Calculated properties

Q: What does PET-OMat-S (machine-learned potential) give for PtPdFe2 (P4mm, no. 99)?
A: The frequency of the lowest Γ-point optical mode (negative values denote imaginary frequencies) is 80.73 cm^-1.

Task: estimate the PET-OMAD-S (machine-learned potential) result for L12 Ag3In (+0.8% biaxial strain in the (111) plane).
Answer: frequency of the lowest Γ-point optical mode (negative values denote imaginary frequencies) 90.16 cm^-1

Q: What does PET-OMat-S (machine-learned potential) give for L10 TiAl?
A: The frequency of the lowest Γ-point optical mode (negative values denote imaginary frequencies) is 266.4 cm^-1.

Q: What does r2SCAN give for CsVBr3 (P6_3/mmc, no. 194) (+4.5% biaxial strain in the (10-10) plane, other dimensions held) (remark: not the ground state)?
A: The frequency of the lowest Γ-point optical mode (negative values denote imaginary frequencies) is 12.28 cm^-1.

Q: What does MACE-MPA-0 (machine-learned potential) give for MnFe2Ni9 (Cmmm)?
A: The frequency of the lowest Γ-point optical mode (negative values denote imaginary frequencies) is 114.2 cm^-1.

Q: What does MACE-MPA-0 (machine-learned potential) give for ordered AlP0.6As0.4 (R3m, no. 160)?
A: The frequency of the lowest Γ-point optical mode (negative values denote imaginary frequencies) is 63.10 cm^-1.

Task: estimate the PET-MAD-S 1.6+D3(BJ) (machine-learned potential) result for ordered InSe0.75S0.25 (P3m1, no. 156).
Answer: frequency of the lowest Γ-point optical mode (negative values denote imaginary frequencies) 19.50 cm^-1

Q: What does AM05 give for fluorite-type CoSi2 (Fm-3m, no. 225)?
A: The frequency of the lowest Γ-point optical mode (negative values denote imaginary frequencies) is 352.4 cm^-1.

Q: What does PET-OMAD-S (machine-learned potential) give for double perovskite MgPb2TeO6 (Fm-3m, no. 225) (-0.75% biaxial strain in the (001) plane)?
A: The frequency of the lowest Γ-point optical mode (negative values denote imaginary frequencies) is -147.3 cm^-1.

Task: estimate the LDA result for W2MoSi6 (C222, no. 21) (-3.6% biaxial strain in the (010) plane, other dimensions held).
Answer: frequency of the lowest Γ-point optical mode (negative values denote imaginary frequencies) 169.3 cm^-1

Task: estimate the SevenNet-0 (machine-learned potential) result for GdLaO3 (P3m1, no. 156).
Answer: frequency of the lowest Γ-point optical mode (negative values denote imaginary frequencies) 91.85 cm^-1

Task: estimate the PET-MAD-S 1.6+D3(BJ) (machine-learned potential) result for ordered GaTe0.5Se0.5 (P6_3mc, no. 186).
Answer: frequency of the lowest Γ-point optical mode (negative values denote imaginary frequencies) 17.93 cm^-1

Task: estimate the LDA result for AlPO4 (I-4) (-2.25% biaxial strain in the (001) plane).
Answer: frequency of the lowest Γ-point optical mode (negative values denote imaginary frequencies) 148.7 cm^-1

Task: estimate the PBE+D3(BJ) result for ordered Zr0.5Ti0.5SSe (P3m1, no. 156) (-1.5% biaxial strain in the (0001) plane).
Answer: frequency of the lowest Γ-point optical mode (negative values denote imaginary frequencies) 35.91 cm^-1

Task: estimate the Tersoff (force field) result for ordered Si0.5Ge0.5 (Pmma, no. 51) (-1% biaxial strain in the (010) plane).
Answer: frequency of the lowest Γ-point optical mode (negative values denote imaginary frequencies) 178.5 cm^-1

Task: estimate the PET-OMat-S (machine-learned potential) result for InScO3 (P6_3/mmc, no. 194).
Answer: frequency of the lowest Γ-point optical mode (negative values denote imaginary frequencies) 68.76 cm^-1